DFT results

* Ta_Al substitutional defect in the Σ11(113)[11̄0] STGB of AuCu3-type Al₃Sc, one solute atom per 1.11 nm²: PBEsol (remark: not checked against measurements) change in ideal work of separation per segregant atom, Rice-Wang thermodynamic model, segregant remaining at its as-fractured site (negative if embrittling) 2.18 eV